## Ca3MoO6 (space group R-3), (21-34) surface
r2SCAN+rVV10 results
VBM depth below vacuum: 4.57 eV